formula  space group  case  functional  remark  result
Ge2Si5  P1  neutral germanium-on-silicon antisite defect (site 9 of 10), 28-atom host supercell, Si-rich regime  LDA  doubtful: it includes the strain energy of another functional's geometry  defect formation energy -0.1 eV
Al5GaP6  P3m1  neutral aluminum vacancy (site 3 of 5), 36-atom simulation cell  PBE  doubtful  total spin moment per cell 0.926 μ_B
Ti2CN  P4/mmm  (110) slab, 8.5 Å thick film  PBEsol  -  E_surf 1.6 J/m2
titanium nitride (TiN)  -  (001) slab, 17.0 Å thick film  PBE  -  E_surf 1.2 J/m2